Relaxed structures from a DFT study of an N vacancy near the interface of pseudomorphic Al0.5Ga0.5N on GaN(0001)

They can include metastable forms and reference structures, such as a clean host or a free molecule. Learned potentials proposed many of the starting structures, and made any amorphous part.

A periodic cell (Al80Ga240N319, net moment 1 μB), relaxed in HSE06:
639
Lattice="12.7344 11.0283 0 -12.7344 11.0283 0 0 0 25.6158" pbc="T T T"
N 0.006 1.843 0.719
N -4.776 4.597 0.68
N -1.587 4.599 0.723
N 1.592 4.598 0.678
N 4.779 4.6 0.723
N -6.368 7.355 0.679
N -3.18 7.356 0.724
N 0 7.354 0.68
N 3.185 7.358 0.731
N 6.369 7.357 0.689
N -11.139 10.116 0.719
N -7.96 10.113 0.675
N -4.772 10.113 0.724
N -1.593 10.111 0.681
N 1.594 10.114 0.727
N 4.775 10.112 0.684
N 7.964 10.115 0.728
N 11.143 10.112 0.68
N -9.551 12.869 0.677
N -6.365 12.868 0.725
N -3.185 12.868 0.682
N 0.003 12.871 0.726
N 3.182 12.869 0.682
N 6.371 12.871 0.726
N 9.551 12.869 0.68
N -4.774 15.627 0.687
N -1.588 15.628 0.727
N 1.591 15.626 0.681
N 4.779 15.628 0.725
N -3.179 18.386 0.728
N 0 18.383 0.68
N 3.187 18.386 0.723
Ga -3.186 3.677 1.333
Ga 0.008 3.682 1.345
Ga 3.182 3.677 1.332
Ga -4.779 6.434 1.333
Ga -1.585 6.439 1.347
Ga 1.588 6.433 1.335
Ga 4.782 6.44 1.347
Ga -9.545 9.197 1.343
Ga -6.372 9.191 1.331
Ga -3.178 9.196 1.347
Ga -0.004 9.19 1.335
Ga 6.364 9.193 1.338
Ga 9.558 9.197 1.349
Ga -7.964 11.947 1.333
Ga -1.596 11.947 1.334
Ga 4.772 11.949 1.335
Ga 11.141 11.949 1.332
Ga -11.135 11.954 1.345
Ga -4.77 11.952 1.347
Ga 1.597 11.954 1.349
Ga 7.966 11.955 1.348
Ga -6.361 14.71 1.345
Ga -3.186 14.704 1.336
Ga 0.006 14.71 1.348
Ga 3.18 14.705 1.334
Ga 6.374 14.711 1.347
Ga -4.777 17.463 1.338
Ga -1.585 17.468 1.349
Ga 1.588 17.462 1.333
Ga 4.782 17.468 1.346
Ga -0.002 20.22 1.331
Ga 3.189 9.198 1.351
N -3.185 3.677 3.294
N 0.003 3.679 3.301
N 3.182 3.677 3.293
N -4.777 6.434 3.294
N -1.589 6.436 3.302
N 1.59 6.434 3.296
N 4.778 6.436 3.304
N -9.549 9.193 3.3
N -6.369 9.191 3.293
N -3.182 9.193 3.303
N -0.002 9.191 3.296
N 3.186 9.194 3.306
N 6.366 9.192 3.298
N 9.553 9.194 3.304
N -7.961 11.948 3.294
N -4.773 11.95 3.303
N -1.593 11.948 3.296
N 4.774 11.949 3.296
N 11.142 11.949 3.293
N -11.14 11.95 3.3
N 1.594 11.95 3.304
N 7.962 11.951 3.304
N -6.365 14.707 3.302
N -3.185 14.705 3.297
N 0.002 14.707 3.304
N 3.182 14.705 3.295
N 6.37 14.708 3.303
N -4.776 17.462 3.299
N -1.589 17.464 3.304
N 1.59 17.462 3.294
N 4.778 17.464 3.302
N -0.001 20.22 3.293
Ga 0 1.839 3.929
Ga -4.774 4.597 3.933
Ga -1.592 4.596 3.93
Ga 1.593 4.597 3.934
Ga 4.775 4.596 3.93
Ga -6.366 7.355 3.933
Ga -3.184 7.353 3.93
Ga 0.001 7.354 3.935
Ga 3.183 7.353 3.932
Ga 6.368 7.355 3.936
Ga -11.143 10.111 3.929
Ga -7.958 10.111 3.933
Ga -4.777 10.11 3.93
Ga -1.591 10.111 3.935
Ga 1.591 10.11 3.933
Ga 4.777 10.112 3.937
Ga 7.959 10.111 3.933
Ga 11.144 10.112 3.933
Ga -9.55 12.869 3.933
Ga -6.368 12.867 3.93
Ga -3.183 12.868 3.935
Ga -0.001 12.867 3.932
Ga 3.185 12.869 3.935
Ga 6.367 12.868 3.931
Ga 9.553 12.869 3.933
Ga -4.774 15.625 3.935
Ga -1.592 15.624 3.932
Ga 1.593 15.626 3.934
Ga 4.775 15.625 3.93
Ga -3.184 18.382 3.933
Ga 0.001 18.383 3.933
Ga 3.183 18.382 3.929
N -0.001 1.838 5.889
N -4.776 4.595 5.892
N -1.593 4.595 5.889
N 1.591 4.595 5.891
N 4.774 4.595 5.89
N -6.368 7.352 5.891
N -3.185 7.352 5.89
N -0.001 7.352 5.893
N 3.182 7.352 5.891
N 6.366 7.352 5.894
N -11.144 10.109 5.888
N -7.96 10.109 5.89
N -4.777 10.109 5.889
N -1.592 10.109 5.893
N 1.59 10.109 5.892
N 4.775 10.11 5.894
N 7.957 10.109 5.892
N 11.142 10.109 5.891
N -9.551 12.866 5.891
N -6.368 12.866 5.89
N -3.184 12.866 5.893
N -0.002 12.866 5.891
N 3.183 12.866 5.893
N 6.366 12.866 5.891
N 9.55 12.867 5.891
N -4.776 15.623 5.893
N -1.594 15.623 5.892
N 1.591 15.623 5.892
N 4.774 15.623 5.89
N -3.185 18.38 5.892
N -0.001 18.38 5.891
N 3.182 18.38 5.888
Ga -3.184 3.676 6.524
Ga -0.001 3.676 6.524
Ga 3.183 3.676 6.524
Ga -4.776 6.433 6.524
Ga -1.593 6.433 6.525
Ga 1.591 6.433 6.526
Ga 4.774 6.433 6.526
Ga -9.552 9.189 6.522
Ga -6.368 9.19 6.524
Ga -3.185 9.19 6.525
Ga -0.001 9.19 6.526
Ga 3.182 9.189 6.527
Ga 6.366 9.19 6.527
Ga 9.549 9.19 6.525
Ga -11.144 11.947 6.523
Ga -7.959 11.947 6.524
Ga -4.777 11.947 6.525
Ga -1.593 11.947 6.526
Ga 1.59 11.947 6.526
Ga 4.775 11.947 6.526
Ga 7.958 11.947 6.525
Ga 11.142 11.947 6.524
Ga -6.369 14.704 6.525
Ga -3.185 14.704 6.526
Ga -0.002 14.704 6.526
Ga 3.183 14.704 6.525
Ga 6.366 14.704 6.525
Ga -4.777 17.461 6.527
Ga -1.594 17.461 6.525
Ga 1.591 17.461 6.524
Ga 4.774 17.461 6.523
Ga -0.001 20.218 6.523
N -3.185 3.674 8.482
N -0.003 3.675 8.483
N 3.181 3.674 8.482
N -4.777 6.431 8.482
N -1.594 6.431 8.485
N 1.59 6.432 8.483
N 4.772 6.431 8.486
N -9.553 9.187 8.482
N -6.368 9.188 8.481
N -3.186 9.188 8.485
N -0.002 9.189 8.484
N 3.181 9.188 8.487
N 6.365 9.188 8.485
N 9.547 9.188 8.485
N -11.146 11.945 8.483
N -7.96 11.945 8.481
N -4.778 11.946 8.485
N -1.594 11.946 8.484
N 1.589 11.945 8.486
N 4.773 11.946 8.484
N 7.956 11.945 8.485
N 11.14 11.945 8.481
N -6.37 14.703 8.484
N -3.187 14.703 8.484
N -0.003 14.702 8.486
N 3.181 14.703 8.483
N 6.365 14.702 8.485
N -4.779 17.459 8.485
N -1.596 17.459 8.486
N 1.589 17.459 8.482
N 4.773 17.459 8.483
N -0.003 20.216 8.481
Ga -0.004 1.836 9.116
Ga -4.776 4.594 9.116
Ga -1.595 4.593 9.119
Ga 1.59 4.594 9.116
Ga 4.771 4.592 9.119
Ga -3.186 7.35 9.119
Ga 3.181 7.349 9.122
Ga 6.364 7.35 9.12
Ga -6.368 7.351 9.114
Ga -0.001 7.351 9.117
Ga -11.147 10.105 9.114
Ga -7.96 10.107 9.112
Ga -4.779 10.107 9.118
Ga -1.593 10.108 9.117
Ga 1.589 10.107 9.12
Ga 4.774 10.108 9.117
Ga 7.955 10.106 9.12
Ga 11.141 10.107 9.115
Ga -9.552 12.864 9.114
Ga -6.37 12.865 9.118
Ga -3.185 12.865 9.117
Ga -0.004 12.864 9.12
Ga 3.182 12.865 9.117
Ga 6.364 12.864 9.119
Ga 9.549 12.865 9.116
Ga -4.779 15.622 9.119
Ga -1.597 15.62 9.12
Ga 1.59 15.622 9.116
Ga 4.772 15.621 9.118
Ga -3.188 18.377 9.12
Ga -0.002 18.378 9.115
Ga 3.18 18.377 9.117
N -0.008 1.834 11.075
N -4.775 4.593 11.073
N -1.597 4.591 11.079
N 1.59 4.593 11.072
N 4.768 4.589 11.078
N -6.367 7.349 11.072
N -3.188 7.348 11.079
N 3.179 7.346 11.083
N 6.363 7.348 11.078
N 0 7.35 11.075
N -11.15 10.101 11.073
N -7.959 10.104 11.069
N -4.781 10.105 11.078
N -1.592 10.108 11.074
N 1.587 10.105 11.08
N 4.774 10.107 11.075
N 7.952 10.104 11.08
N 11.14 10.106 11.072
N -9.552 12.862 11.07
N -6.372 12.864 11.078
N -3.185 12.865 11.075
N -0.006 12.862 11.08
N 3.182 12.864 11.074
N 6.361 12.862 11.079
N 9.549 12.864 11.073
N -4.781 15.62 11.078
N -1.601 15.618 11.081
N 1.59 15.621 11.073
N 4.77 15.618 11.078
N -3.192 18.375 11.08
N -0.003 18.376 11.072
N 3.178 18.374 11.077
Ga -3.188 3.671 11.717
Ga 0 3.674 11.706
Ga 3.177 3.67 11.714
Ga -4.78 6.428 11.716
Ga -1.592 6.431 11.706
Ga 1.587 6.427 11.72
Ga 4.772 6.425 11.715
Ga -9.553 9.186 11.701
Ga -6.372 9.185 11.714
Ga -3.185 9.189 11.706
Ga -0.005 9.186 11.717
Ga 3.182 9.187 11.707
Ga 6.36 9.184 11.719
Ga 9.548 9.187 11.706
Ga -11.148 11.942 11.696
Ga -7.962 11.94 11.709
Ga -4.778 11.946 11.706
Ga -1.598 11.944 11.717
Ga 1.59 11.945 11.706
Ga 4.77 11.943 11.717
Ga 7.957 11.944 11.706
Ga 11.136 11.942 11.715
Ga -6.375 14.704 11.714
Ga -3.193 14.7 11.72
Ga -0.003 14.702 11.706
Ga 3.178 14.7 11.716
Ga 6.366 14.702 11.705
Ga -4.783 17.455 11.721
Ga -1.596 17.458 11.706
Ga 1.585 17.456 11.715
Ga 4.774 17.459 11.704
Ga -0.007 20.212 11.714
N -11.124 11.953 13.646
N 3.145 3.645 13.678
N -3.215 3.655 13.685
N 0.03 3.689 13.661
N -4.806 6.411 13.683
N -1.563 6.446 13.662
N 1.56 6.408 13.688
N 4.798 6.435 13.673
N -9.524 9.201 13.655
N -6.398 9.166 13.681
N -3.156 9.205 13.661
N -0.033 9.17 13.685
N 3.211 9.204 13.662
N 6.331 9.166 13.686
N 9.575 9.203 13.661
N -7.986 11.919 13.672
N -1.627 11.928 13.685
N 4.742 11.927 13.685
N 11.107 11.924 13.682
N -4.749 11.962 13.661
N 1.619 11.963 13.661
N 7.986 11.96 13.661
N -6.354 14.721 13.671
N -3.225 14.684 13.689
N 0.024 14.719 13.661
N 3.149 14.684 13.684
N 6.396 14.719 13.66
N -4.813 17.438 13.688
N 1.557 17.439 13.682
N -1.569 17.474 13.661
N 4.804 17.474 13.659
N -0.037 20.193 13.681
Al -9.557 12.848 14.241
Ga -0.001 1.834 14.273
Al -4.777 4.591 14.265
Ga -1.588 4.592 14.281
Al 1.594 4.584 14.271
Ga 4.751 4.579 14.311
Al -6.37 7.346 14.263
Al -0.003 7.347 14.265
Al 6.358 7.343 14.27
Ga -3.183 7.351 14.278
Ga 3.184 7.35 14.282
Ga -11.146 10.101 14.271
Al -7.963 10.1 14.258
Ga -4.776 10.108 14.278
Al -1.596 10.106 14.265
Ga 1.592 10.108 14.279
Al 4.771 10.105 14.267
Ga 7.956 10.105 14.279
Al 11.136 10.103 14.263
Ga -6.37 12.866 14.28
Al -3.191 12.863 14.267
Ga -0.002 12.865 14.279
Al 3.179 12.863 14.265
Ga 6.367 12.864 14.278
Al 9.546 12.861 14.264
Al -4.792 15.618 14.275
Ga -1.599 15.62 14.28
Al 1.585 15.618 14.265
Ga 4.775 15.621 14.277
Ga -3.189 18.376 14.28
Al -0.008 18.373 14.263
Ga 3.182 18.375 14.275
N -9.589 12.783 16.118
N 0.025 1.849 16.234
N -4.807 4.573 16.162
N -1.56 4.607 16.242
N 1.56 4.572 16.168
N -6.399 7.326 16.16
N -0.033 7.333 16.161
N 6.325 7.326 16.165
N -3.155 7.367 16.237
N 3.209 7.372 16.239
N -11.124 10.105 16.229
N -7.99 10.072 16.154
N -4.749 10.124 16.237
N -1.627 10.09 16.162
N 1.618 10.127 16.238
N 4.741 10.09 16.163
N 7.983 10.123 16.238
N 11.105 10.086 16.16
N -3.223 12.846 16.164
N 3.148 12.846 16.162
N 9.516 12.845 16.161
N -6.346 12.882 16.239
N 0.024 12.881 16.238
N 6.394 12.881 16.237
N -4.831 15.6 16.173
N -1.575 15.635 16.239
N 1.554 15.6 16.161
N 4.802 15.636 16.236
N -3.163 18.393 16.239
N -0.04 18.351 16.16
N 3.209 18.388 16.234
N 4.752 4.585 16.281
Ga -3.191 3.668 16.804
Al 0.014 3.675 16.802
Ga -4.784 6.425 16.804
Al -1.585 6.434 16.799
Ga 1.586 6.426 16.793
Al 4.768 6.426 16.815
Al -9.549 9.184 16.793
Ga -6.376 9.177 16.801
Al -3.18 9.193 16.8
Ga -0.011 9.185 16.804
Al 3.187 9.195 16.804
Ga 6.353 9.18 16.808
Al 9.551 9.19 16.801
Al -11.146 11.929 16.781
Ga -7.969 11.926 16.779
Ga -1.607 11.942 16.805
Ga 4.764 11.941 16.806
Al 7.962 11.948 16.8
Ga 11.13 11.938 16.801
Al -4.778 11.951 16.802
Al 1.593 11.951 16.801
Al -6.395 14.707 16.824
Ga -3.209 14.698 16.809
Al -0.003 14.705 16.801
Ga 3.171 14.697 16.804
Al 6.372 14.705 16.8
Ga -4.795 17.453 16.811
Al -1.595 17.459 16.801
Ga 1.578 17.451 16.803
Al 4.78 17.46 16.798
Ga -0.017 20.201 16.801
Ga 3.119 3.575 16.913
N 0.066 3.704 18.703
N -1.554 6.456 18.695
N 4.827 6.504 18.699
N -9.518 9.204 18.689
N -3.152 9.213 18.695
N 3.216 9.223 18.699
N 9.585 9.213 18.696
N -11.131 11.932 18.68
N -7.99 11.926 18.744
N -4.752 11.974 18.698
N 1.623 11.972 18.696
N 7.996 11.974 18.695
N -6.374 14.743 18.718
N 0.028 14.726 18.696
N 6.404 14.727 18.695
N -1.562 17.478 18.696
N 4.811 17.48 18.693
N -3.206 3.662 18.765
N -4.805 6.416 18.764
N 1.568 6.433 18.755
N -6.399 9.171 18.762
N -0.033 9.178 18.764
N 6.342 9.189 18.768
N -1.63 11.933 18.765
N 4.744 11.936 18.765
N 11.112 11.932 18.762
N -3.231 14.69 18.768
N 3.151 14.688 18.764
N 1.558 17.442 18.763
N -4.807 17.45 18.771
N -0.041 20.189 18.762
Ga 0.009 1.843 19.328
Al -4.777 4.594 19.332
Ga -1.576 4.606 19.334
Al 1.605 4.638 19.338
Al -6.372 7.349 19.331
Ga -3.175 7.36 19.332
Al -0.007 7.359 19.331
Ga 3.205 7.371 19.339
Al 6.373 7.369 19.342
Ga -11.144 10.088 19.331
Al -7.966 10.099 19.326
Ga -4.771 10.119 19.332
Al -1.6 10.111 19.333
Ga 1.6 10.121 19.335
Al 4.772 10.114 19.335
Ga 7.971 10.123 19.335
Al 11.136 10.106 19.331
Al -9.574 12.81 19.264
Ga -6.369 12.89 19.335
Al -3.197 12.867 19.334
Ga 0.004 12.874 19.334
Al 3.177 12.866 19.333
Ga 6.377 12.874 19.334
Al 9.548 12.867 19.332
Al -4.801 15.628 19.34
Ga -1.593 15.627 19.334
Al 1.583 15.62 19.332
Ga 4.784 15.628 19.333
Ga -3.175 18.387 19.336
Al -0.01 18.37 19.333
Ga 3.192 18.38 19.331
Ga 4.707 4.653 19.385
N -4.807 4.579 21.225
N 1.567 4.577 21.218
N -6.401 7.337 21.224
N -0.029 7.335 21.223
N 6.342 7.349 21.236
N -7.996 10.099 21.218
N -1.626 10.092 21.226
N 4.744 10.097 21.229
N 11.111 10.094 21.224
N -3.219 12.85 21.227
N -9.588 12.878 21.162
N 3.149 12.851 21.227
N 9.52 12.852 21.225
N -4.802 15.611 21.233
N 1.558 15.606 21.225
N -0.033 18.363 21.226
N 0.031 1.86 21.287
N -1.556 4.617 21.294
N -3.15 7.373 21.294
N 3.221 7.38 21.301
N -11.109 10.132 21.29
N -4.745 10.131 21.293
N 1.623 10.133 21.297
N 7.995 10.136 21.297
N -6.336 12.892 21.296
N 0.03 12.887 21.296
N 6.4 12.889 21.296
N -1.56 15.644 21.296
N 4.808 15.644 21.294
N -3.149 18.404 21.298
N 3.215 18.401 21.292
N 4.839 4.642 21.364
Al -11.134 11.962 21.845
Ga -7.97 11.956 21.844
Ga -3.19 3.675 21.862
Al 0.009 3.681 21.859
Ga 3.197 3.692 21.853
Ga -4.783 6.432 21.862
Al -1.582 6.441 21.864
Ga 1.592 6.44 21.864
Al 4.794 6.461 21.888
Al -9.544 9.197 21.861
Ga -6.378 9.19 21.86
Al -3.178 9.197 21.864
Ga -0.008 9.19 21.864
Al 3.191 9.204 21.868
Ga 6.363 9.198 21.869
Al 9.559 9.198 21.866
Ga -1.602 11.945 21.864
Ga 4.767 11.949 21.865
Ga 11.134 11.945 21.861
Al -4.771 11.954 21.864
Al 1.597 11.956 21.866
Al 7.968 11.958 21.866
Al -6.346 14.716 21.88
Ga -3.19 14.703 21.866
Al 0.006 14.711 21.865
Ga 3.175 14.703 21.863
Al 6.375 14.712 21.864
Ga -4.782 17.463 21.87
Al -1.585 17.468 21.866
Ga 1.583 17.458 21.863
Al 4.782 17.468 21.863
Ga -0.009 20.216 21.863
N -11.099 11.976 23.742
N -3.214 3.662 23.821
N 0.04 3.702 23.754
N 3.153 3.66 23.815
N -4.807 6.418 23.821
N 1.562 6.418 23.821
N -1.553 6.458 23.758
N 4.815 6.471 23.779
N -9.514 9.214 23.755
N -6.401 9.176 23.818
N -3.147 9.214 23.759
N -0.032 9.174 23.822
N 3.22 9.219 23.764
N 6.338 9.181 23.828
N 9.589 9.216 23.761
N -7.997 11.936 23.806
N -1.625 11.931 23.823
N 4.744 11.934 23.824
N 11.114 11.933 23.82
N -4.739 11.97 23.759
N 1.628 11.973 23.761
N 7.998 11.975 23.761
N -6.321 14.725 23.774
N -3.213 14.689 23.825
N 0.037 14.729 23.761
N 3.152 14.689 23.822
N 6.405 14.73 23.76
N -4.806 17.448 23.829
N 1.56 17.446 23.821
N -1.554 17.486 23.762
N 4.812 17.486 23.758
N -0.03 20.204 23.82
Ga 0.011 1.846 24.382
Al -4.777 4.598 24.396
Ga -1.582 4.603 24.387
Al 1.593 4.597 24.395
Ga 4.787 4.606 24.383
Al -6.37 7.355 24.395
Ga -3.176 7.359 24.388
Al -0.001 7.354 24.397
Ga 3.19 7.365 24.396
Al 6.37 7.361 24.407
Ga -11.133 10.12 24.381
Al -7.963 10.114 24.39
Ga -4.769 10.116 24.387
Al -1.594 10.111 24.397
Ga 1.598 10.118 24.391
Al 4.774 10.114 24.401
Ga 7.969 10.12 24.392
Al 11.142 10.112 24.397
Al -9.552 12.872 24.394
Ga -6.361 12.871 24.389
Al -3.186 12.868 24.398
Ga 0.006 12.874 24.39
Al 3.181 12.869 24.398
Ga 6.375 12.875 24.39
Al 9.551 12.87 24.397
Al -4.772 15.626 24.405
Ga -1.583 15.631 24.391
Al 1.59 15.625 24.398
Ga 4.783 15.631 24.388
Ga -3.174 18.389 24.392
Al -0.001 18.383 24.397
Ga 3.191 18.388 24.387
